Calculated properties

According to HSE06 ΔSCF on r2SCAN geometries, the Ti_{Zn} defect in SeZn (charge +2, atom: Se with 1 Ti at 2.42 Å and 3 Zn at 2.57 to 2.58 Å, 2.4 Å from the defect) (remark: such values missed their lab check, which had only other elements) has a Se 3d XPS chemical shift relative to the defect-free host of 1.05 eV.